1. a C dangling bond (backed by three C, a C on a Si site of the top layer) near the interface of SiO2 on the polar faces of 4H-SiC (model 4), 0.9 Å into the 4H-SiC from interface 1, the Si face, (0001), of 4H-SiC against SiO2, total charge 0, reaction: C-H → bare C + H in a nearby bond: HISS + transition-state theory with a kT/h prefactor (remark: one path at one site in one model; the same calculation in HSE06 missed its lab check) log10 of the ZPE-corrected forward rate constant in s⁻¹ at 125 °C -48.3, log10 of the ZPE-corrected forward rate constant in s⁻¹ at 400 °C -23.0
2. O₂Si≡Si• centre near the SiO2/Si(001) interface, model 2, 0.9 Å into the amorphous SiO2 from interface 1, total charge 0, reaction: Si• + H2 → Si-H + H: LC-ωPBE + transition-state theory with a kT/h prefactor (remark: one path at one site in one model; an end point may not be fully relaxed; the same calculation in HSE06 missed its lab check) log10 of the ZPE-corrected forward rate constant in s⁻¹ at 125 °C 3.7, log10 of the ZPE-corrected forward rate constant in s⁻¹ at 400 °C 7.7
3. SiO2/Si0.75Ge0.25(001) strained to Si, Si dangling bond (backed by two Si and one Ge, a centre of the Pb family) near the interface, 0.9 Å into the Si0.75Ge0.25 from interface 1, total charge -1, reaction: Si-H → H in one of that atom's back bonds: r²SCAN + transition-state theory with a kT/h prefactor (remark: one path at one site in one model; a carrier stays in the bands, so the reacting atoms have another charge; the same calculation in HSE06 missed its lab check) log10 of the ZPE-corrected forward rate constant in s⁻¹ at 125 °C -8.9, log10 of the ZPE-corrected forward rate constant in s⁻¹ at 400 °C 0.3
4. Si DB with N_2O backbonding near the Si2N2O/Si(001) interface, 3.4 Å into the amorphous Si2N2O from interface 2, total charge +1, reaction: Si-H + H on an anion → bare Si + H2: HSE06 + transition-state theory with a kT/h prefactor (remark: one path at one site in one model; the bonds that change differ from those named; the reactants have a lower arrangement; not checked against measurements) log10 of the ZPE-corrected forward rate constant in s⁻¹ at 125 °C 8.6, log10 of the ZPE-corrected forward rate constant in s⁻¹ at 400 °C 10.6
5. N dangling bond bonded to two Si, close to the interface of Si3N4 on polar GaN faces, 2.7 Å into the amorphous Si3N4 from interface 1, the Ga face, (0001), of GaN against Si3N4, total charge 0, reaction: N• + H2 → N-H + H: r²SCAN+rVV10 + transition-state theory with a kT/h prefactor (remark: one path at one site in one model; the released atom ends up bonded, not free; not checked against measurements) log10 of the ZPE-corrected forward rate constant in s⁻¹ at 125 °C 10.1, log10 of the ZPE-corrected forward rate constant in s⁻¹ at 400 °C 11.5, log10 of the backward rate constant in s⁻¹, including ZPE correction, at 125 °C -7.3, log10 of the backward rate constant in s⁻¹, including ZPE correction, at 400 °C 1.2
6. regular O atom near the interface of HfO2/SiO2 on Si(001), 2.2 Å into the amorphous SiO2 from interface 4, the lower (001) face of Si against SiO2, total charge +1, reaction: H in a bond of the channel → H on the interface's O: HISS + transition-state theory with a kT/h prefactor (remark: one path at one site in one model; not checked against measurements) log10 of the ZPE-corrected forward rate constant in s⁻¹ at 125 °C -3.0, log10 of the ZPE-corrected forward rate constant in s⁻¹ at 400 °C 3.7, log10 of the backward rate constant in s⁻¹, including ZPE correction, at 125 °C -2.8, log10 of the backward rate constant in s⁻¹, including ZPE correction, at 400 °C 3.8
7. O vacancy near the amorphous SiO2/amorphous InGaZnO4 interface (model 2), 1.8 Å into the amorphous SiO2 from interface 1, total charge 0, reaction: Si-Si + HF → Si-F + H-Si: r²SCAN + transition-state theory with a kT/h prefactor (remark: one path at one site in one model; may include a change elsewhere in the stack; the reactants have a lower arrangement; not checked against measurements) log10 of the ZPE-corrected forward rate constant in s⁻¹ at 125 °C 1.5, log10 of the ZPE-corrected forward rate constant in s⁻¹ at 400 °C 6.4
8. an As dangling bond (backed by one Al, one Ga and one In) near the interface of Al2O3 on As-terminated In0.5Ga0.5As(001), 1.1 Å into the In0.5Ga0.5As from interface 1, the upper As-terminated (001) face of In0.5Ga0.5As against Al2O3, total charge 0, reaction: As-H → bare As + H in a nearby bond: HISS + transition-state theory with a kT/h prefactor (remark: one path at one site in one model; the bonds that change differ from those named; not checked against measurements) log10 of the ZPE-corrected forward rate constant in s⁻¹ at 125 °C -4.7, log10 of the ZPE-corrected forward rate constant in s⁻¹ at 400 °C 2.7, log10 of the backward rate constant in s⁻¹, including ZPE correction, at 125 °C 6.4, log10 of the backward rate constant in s⁻¹, including ZPE correction, at 400 °C 9.3
9. Si DB (back bonds: 2 Ge, 1 O) near the HfO2/SiO2/Si0.75Ge0.25(001) interface (Si0.75Ge0.25 pseudomorphic to Si), 0.4 Å into the Si0.75Ge0.25 from interface 4, the lower (001) face of Si0.75Ge0.25 against SiO2, total charge 0, reaction: Si-H + HF → Si-F + H2: r²SCAN+rVV10 + transition-state theory with a kT/h prefactor (remark: one path at one site in one model; not checked against measurements) log10 of the ZPE-corrected forward rate constant in s⁻¹ at 125 °C -10.1, log10 of the ZPE-corrected forward rate constant in s⁻¹ at 400 °C -0.5